{"formula": "amorphous HfO2 with 6.7 OH per nm²", "case": "H2O adsorbed on a full inhibitor layer of HCOOH (bound by HCOOH + OH* → CHO2* + H2O; 6.7 per nm²), 1.19 nm² cell", "xc": "r2SCAN+rVV10", "remark": "this method missed its lab check on layers' densities and losses; one patch of a glass that a learned potential made", "adsorption energy for molecular (undissociated) adsorption, negative if favourable [eV]": -0.79}
{"formula": "OH/H-terminated Si(100)-(2×1) (one of each per dimer, all OH on the same side of the dimer row)", "case": "reaction O-[C3H9Si]* + HfCl4 → O-HfCl3* + [C3H9Si]Cl at a full inhibitor layer of (dimethylamino)trimethylsilane (bound by SiMe3(NMe2) + H* → SiC3H9* + C2H7N; 3.4 per nm²), less one molecule per cell,, 1.18 nm² supercell, gas pressure 10 Pa", "xc": "transition-state theory on optB88-vdW//r2SCAN+rVV10", "remark": "not checked against measurements; with estimated vibrations", "log10 of the surface reaction rate constant relative to the adsorbed state, k in s⁻¹, T = 250 °C": -7.1}
{"formula": "bare Ru(0001)", "case": "tricarbonyl(trimethylenemethane)ruthenium adsorbed on a full inhibitor layer of benzoic acid (bound by PhCOOH → C7H5O2* + ½ H2; 1.9 per nm²), less one molecule per cell,, 1.57 nm² cell, gas at 10 Pa", "xc": "transition-state theory on optB88-vdW//r2SCAN+rVV10", "remark": "not checked against measurements; with estimated vibrations", "log10 θ_mol,eq (fractional, non-reactive) at 250 °C": 0.0}
{"formula": "methyl-functionalized amorphous SiO₂ (model of SiOCH) with 2.8 Si-CH₃/nm² and 1.4 OH/nm²", "case": "bis(N,N'-diisopropylacetamidinato)manganese adsorbed, 1.45 nm² of surface per supercell", "xc": "r2SCAN+rVV10", "remark": "not checked against measurements; one patch of a glass that a learned potential made; the slab may have a lower form", "adsorption energy for molecular (undissociated) adsorption, negative if favourable [eV]": -1.10}
{"formula": "bare Ru(0001) versus amorphous Si2N2O with 1.7 NH2, 3.4 OH and 3.4 NH per nm²", "case": "initial uptake of bis(cyclopentadienyl)ruthenium with no inhibitor, precursor gas at 10 Pa", "xc": "transition-state theory on r2SCAN+rVV10 (no better than guessing on published processes)", "remark": "this method missed its lab check on sticking probabilities; first steps on ideal surfaces, not a film's selectivity; one patch of a glass that a learned potential made; the limits are for a further step that takes 1 s or no time; the slab has a lower form; this approach missed its lab check on selectivity; uptake on Ru(0001) may be too high", "lower limit of the common logarithm of the Ru(0001)-to-Si₂N₂O uptake-rate ratio at 150 °C": 21.8, "upper end of the range of log10(rate on Ru(0001) / rate on Si₂N₂O) for uptake at 150 °C": 25.7}
{"formula": "pristine NiAl(110)", "case": "reaction MoO2Cl2 → MoO2Cl2* (between the inhibitors) at a full inhibitor layer of butanethiol (bound by BuSH → C4H9S* + ½ H2; 6.5 per nm²), less one molecule per cell,, 0.92 nm² of surface per supercell", "xc": "r2SCAN+rVV10", "remark": "not checked against measurements; the adsorbed precursor is ionized, so this holds only at about one per cell; the reference layer relaxed to a lower form; the top may be a constrained point on the way into the layer", "reaction barrier from the adsorbed state [eV]": 0.82}
{"formula": "bare Mo(110) surface relative to amorphous InGaZnO₄ with 6.9 OH nm⁻²", "case": "initial uptake of bis(ethylbenzene)molybdenum with no inhibitor, precursor gas at 10 Pa", "xc": "transition-state theory on r2SCAN+rVV10 (no better than guessing on published processes)", "remark": "this method missed its lab check on sticking probabilities; first steps on ideal surfaces, not a film's selectivity; one patch of a glass that a learned potential made; the limits are for a further step that takes 1 s or no time; the slab has a lower form; this approach missed its lab check on selectivity; uptake on InGaZnO4 may be too low; uptake on Mo(110) may be too high", "lower limit of the common logarithm of the Mo(110)-to-InGaZnO₄ uptake-rate ratio at 150 °C": 0.0, "upper end of the range of log10(rate on Mo(110) / rate on InGaZnO₄) for uptake at 150 °C": 8.0}
{"formula": "pristine TiN(100)", "case": "Mo(CO)6 adsorbed, 1.16 nm² supercell, gas pressure 10 Pa", "xc": "transition-state theory on r2SCAN+rVV10", "remark": "not checked against measurements", "log10 θ_mol,eq (fractional, non-reactive) at 250 °C": -0.2}
{"formula": "amorphous Si₃N₄ with 4.3 NH₂ and 4.3 NH per 100 Å² of surface", "case": "reaction N-H* + Hf(NMe2)4 → N-Hf(NMe2)3* + HNMe2 (Hf(NMe2)4 = tetrakis(dimethylamido)hafnium) at a full inhibitor layer of pinacolborane (bound by HBpin + H* → BC6H12O2* + H2; 1.7 per nm²), 1.16 nm² of surface per supercell", "xc": "rev-vdW-DF2//r2SCAN+rVV10", "remark": "not checked against measurements; its edge-sharing tetrahedra may be unusually reactive; one patch of a glass that a learned potential made; the slab has a lower form", "ETS − E(separated reactants) [eV]": 0.85, "reaction barrier from the adsorbed state [eV]": 1.60, "ETS(inhibited) − ETS(uninhibited), each at its best site [eV]": 1.49, "reaction energy with the products still adsorbed, referenced to the separated reactants [eV]": 0.79, "ΔE_rxn (separated reactants → separated products) [eV]": 1.23}
{"formula": "bare Cu(111)", "case": "reaction [C9H16N2]* + Ru(tmm)(CO)3 → [C9H16N2]Ru(tmm)(CO)2* + CO (Ru(tmm)(CO)3 = tricarbonyl(trimethylenemethane)ruthenium) at a full inhibitor layer of 1,3-diisopropylimidazol-2-ylidene (bound by IiPr → IiPr*; 1.3 per nm²), 1.48 nm² cell, gas at 10 Pa", "xc": "transition-state theory on rev-vdW-DF2//r2SCAN+rVV10", "remark": "not checked against measurements; from a constrained structure, not a true saddle; with estimated vibrations", "log10 of the surface reaction rate constant relative to the adsorbed state, k in s⁻¹, T = 250 °C": -24.8}
{"formula": "pristine W(110)", "case": "reaction [C2H5S]* + Hf(NMe2)4 → NMe2* + [C2H5S]Hf(NMe2)3 (Hf(NMe2)4 = tetrakis(dimethylamido)hafnium) at a full inhibitor layer of diethyl disulfide (bound by Et2S2 → 2 C2H5S*; 2.7 per nm²), less one molecule per cell,, 1.48 nm² of surface per supercell", "xc": "r2SCAN+rVV10", "remark": "not checked against measurements", "reaction energy with the products still adsorbed, referenced to the separated reactants [eV]": -0.48, "ΔE_rxn (separated reactants → separated products) [eV]": 1.09}
{"formula": "Cu₂O(100) with 5.6 bridging OH/nm² (model of native copper oxide)", "case": "reaction O-H* + MoO2(acac)2 → O-MoO(OH)(acac)2* (MoO2(acac)2 = bis(acetylacetonato)dioxomolybdenum), 1.43 nm² supercell, gas pressure 10 Pa", "xc": "transition-state theory on HSE06-D3(BJ)//r2SCAN+rVV10", "remark": "r2SCAN+rVV10 missed its lab check on sticking probabilities; a higher saddle may lie on the way; an unconfirmed saddle; crowded by its periodic images; from a constrained structure, not a true saddle; its electronic state is in doubt; with estimated vibrations", "log10 of the surface reaction rate constant relative to the adsorbed state, k in s⁻¹, T = 250 °C": 1.8}
{"formula": "H-covered Co(0001) (1 ML, fcc sites)", "case": "reaction MoCl5 → MoCl4* + Cl*, 0.84 nm² of surface per supercell", "xc": "optB88-vdW//r2SCAN+rVV10", "remark": "r2SCAN+rVV10 missed its lab check on barriers; a structure isn't fully relaxed; the adsorbed molecule has a nearly broken bond; the saddle may be that of another motion", "reaction barrier from the adsorbed state [eV]": 0.49}
{"formula": "pristine Pt(111)", "case": "H2O adsorbed on a full inhibitor layer of acetic acid (bound by AcOH → C2H3O2* + ½ H2; 7.2 per nm²), 1.67 nm² of surface per supercell", "xc": "transition-state theory on rev-vdW-DF2//r2SCAN+rVV10", "remark": "r2SCAN+rVV10 missed its lab check on layers' densities and losses; includes a rearrangement of the surface", "activation energy for molecular desorption from the Arrhenius equation at 250 °C [eV]": 0.40, "base-10 logarithm of the rate constant for desorption of the intact molecule in s⁻¹ at 150 °C": 11.2, "base-10 logarithm of the rate constant for desorption of the intact molecule in s⁻¹ at 250 °C": 12.2, "base-10 logarithm of the rate constant for desorption of the intact molecule in s⁻¹ at 350 °C": 12.8}
{"formula": "amorphous WO3 with 4.1 OH per nm² (a model of tungsten's native oxide), carrying the product of O-H* + Ru(dmbd)(CO)3 → O-Ru(CO)3(dmbd·H)*", "case": "reaction Ru(CO)3(dmbd·H)* + H2 → Ru(CO)2(dmbd·H)(H2)* + CO, 1.46 nm² of surface per supercell", "xc": "r2SCAN+rVV10", "remark": "not checked against measurements; one patch of a glass that a learned potential made", "reaction energy with the products still adsorbed, referenced to the separated reactants [eV]": 0.80, "ΔE_rxn (separated reactants → separated products) [eV]": 1.01, "desorption energy E_des of the gas-phase product [eV]": 0.21}
{"formula": "H-passivated 4H-SiC(0001) with one H atom per top-layer Si", "case": "reaction Si-H* + Hf(MeCp)2Me(OMe) → Si-Hf(MeCp)2(OMe)* + CH4 (Hf(MeCp)2Me(OMe) = methoxo(methyl)bis(methylcyclopentadienyl)hafnium), 0.98 nm² supercell, gas pressure 10 Pa", "xc": "transition-state theory on r2SCAN+rVV10", "remark": "this method missed its lab check on sticking probabilities; a lower path may exist; on the hexagonally stacked one of this polytype's two terraces", "Arrhenius activation energy referenced to the adsorbed state at 250 °C [eV]": 2.39, "log10 of the frequency factor for reaction of the adsorbed molecule in s⁻¹ at 250 °C": 11.7, "log10 of the surface reaction rate constant relative to the adsorbed state, k in s⁻¹, T = 250 °C": -11.3, "log10 of the reverse rate constant in s⁻¹ at 250 °C": -3.2, "log10 of the reactive sticking coefficient at 250 °C": -24.5}
{"formula": "OH-terminated disordered RuO₂ layer on Ru(0001) at 3.8 OH/nm², modelling native ruthenium oxide", "case": "bis(ethylcyclopentadienyl)ruthenium adsorbed on a full inhibitor layer of aniline (bound by aniline + OH* → C6H6N* + H2O; 3.8 per nm²), less one molecule per cell,, 1.57 nm² of surface per supercell", "xc": "rev-vdW-DF2//r2SCAN+rVV10", "remark": "not checked against measurements; its electronic state is in doubt; one patch of a glass that a learned potential made", "adsorption energy for molecular (undissociated) adsorption, negative if favourable [eV]": -1.12}
{"formula": "a-WO₃ (4.1 OH/nm², model of W native oxide) vs. a-SiO₂ (4.1 OH/nm²)", "case": "initial uptake of tetrakis(dimethylamido)molybdenum with no inhibitor, precursor gas at 10 Pa", "xc": "transition-state theory on rev-vdW-DF2//r2SCAN+rVV10 (no better than guessing on published processes)", "remark": "this method missed its lab check on sticking probabilities; first steps on ideal surfaces, not a film's selectivity; one patch of a glass that a learned potential made; the slab has a lower form; this approach missed its lab check on selectivity; uptake on SiO2 may be too high", "log₁₀ of the uptake-rate ratio of oxidized W to SiO₂ at 150 °C": 0.0, "log₁₀ of the uptake-rate ratio of oxidized W to SiO₂ at 250 °C": 0.0, "log₁₀ of the uptake-rate ratio of oxidized W to SiO₂ at 350 °C": 0.0}
{"formula": "Si0.5Ge0.5(100)-(2×1), with one H on each dimer atom", "case": "reaction Si-H* + B2H6 → Si-B2H5* + H2, 1.22 nm² cell", "xc": "ωB97M-V//r2SCAN+rVV10", "remark": "not checked against measurements; one random arrangement of the alloy", "reaction energy with the products still adsorbed, referenced to the separated reactants [eV]": -0.04, "ΔE_rxn (separated reactants → separated products) [eV]": 0.02, "desorption energy E_des of the gas-phase product [eV]": 0.06}
{"formula": "amorphous Al2O3 with 7.2 OH per nm²", "case": "(cyclopentadienyl)indium adsorbed on a full inhibitor layer of aniline (bound by aniline + OH* → C6H6N* + H2O; 4.5 per nm²), less one molecule per cell,, 1.11 nm² cell", "xc": "rev-vdW-DF2//r2SCAN+rVV10", "remark": "not checked against measurements; one patch of a glass that a learned potential made; the slab has a lower form", "adsorption energy for molecular (undissociated) adsorption, negative if favourable [eV]": -0.39}
{"formula": "wurtzite-type CoO(0001) surface with a bridging OH coverage of 5.7 nm⁻² (model of the native oxide of Co)", "case": "reaction O-H* + Ru(EtCp)2 → O-Ru(EtCp)* + EtCpH (Ru(EtCp)2 = bis(ethylcyclopentadienyl)ruthenium) at a full inhibitor layer of butylphosphonic acid (bound by BuPO3H2 → PC4H10O3* + H*; 2.8 per nm²), 1.40 nm² of surface per supercell", "xc": "r2SCAN+rVV10", "remark": "not checked against measurements; other bonds change too", "reaction energy with the products still adsorbed, referenced to the separated reactants [eV]": 1.83}
{"formula": "hydroxyl-covered hexagonal La₂O₃(0001) (OH coverage 10.0 nm⁻²)", "case": "reaction [C6H5N]H* + Hf(NMe2)4 → [C6H5N]Hf(NMe2)3* + HNMe2 (Hf(NMe2)4 = tetrakis(dimethylamido)hafnium) at a full inhibitor layer of aniline (bound by aniline + OH* → C6H6N* + H2O; 3.3 per nm²), 1.20 nm² of surface per supercell", "xc": "r2SCAN+rVV10", "remark": "an unconfirmed saddle; other bonds change too; the slab has a lower form; the surface has many forms, and lower ones may exist", "Bader charge of the reacting H atom at the transition state [e]": 0.45, "Bader charge of the reacting Hf atom at the transition state [e]": 2.39}
{"formula": "pristine Mo(110)", "case": "reaction Ru(EtCp)(dmpd) → C14H19Ru* + H* (by C-H scission; Ru(EtCp)(dmpd) = (2,4-dimethylpentadienyl)(ethylcyclopentadienyl)ruthenium), 1.12 nm² supercell, gas pressure 10 Pa", "xc": "transition-state theory on r2SCAN+rVV10", "remark": "this method missed its lab check on sticking probabilities; a lower path may exist; assumes that the H is carried off; crowded by its periodic images; the adsorbed molecule has a nearly broken bond", "log10 of net reaction events per site per second at 150 °C, disregarding competing reactions": 4.1, "log10 of net reaction events per site per second at 250 °C, disregarding competing reactions": 4.1, "log10 of net reaction events per site per second at 350 °C, disregarding competing reactions": 4.1, "log10 of net reaction events per site per second at 450 °C, disregarding competing reactions": 4.1}
{"formula": "pristine Ir(111)", "case": "reaction HfCl4 → HfCl3* + Cl* at a full inhibitor layer of butanethiol (bound by BuSH → C4H9S* + ½ H2; 5.7 per nm²), less one molecule per cell,, 1.59 nm² supercell, gas pressure 10 Pa", "xc": "transition-state theory on r2SCAN+rVV10", "remark": "not checked against measurements; the product can fall back, so it assumes a further step that takes 1 s; with estimated vibrations", "log10 of net reaction events per site per second at 150 °C, disregarding competing reactions": -5.3, "log10 of net reaction events per site per second at 250 °C, disregarding competing reactions": -6.6, "log10 of net reaction events per site per second at 350 °C, disregarding competing reactions": -7.6}
{"formula": "bare WC(0001), W-terminated", "case": "reaction MoO2Cl2 → MoOCl* + O* + Cl* (in which further bonds part too), 0.88 nm² supercell, gas pressure 10 Pa", "xc": "transition-state theory on optB88-vdW//r2SCAN+rVV10", "remark": "r2SCAN+rVV10 missed its lab check on sticking probabilities; a bond of the adsorbed molecule is much longer than in the gas; a lower path may exist; a lower, reacted state exists; a structure isn't fully relaxed; other bonds change too; with estimated vibrations", "log10 of the surface reaction rate constant relative to the adsorbed state, k in s⁻¹, T = 250 °C": 2.5}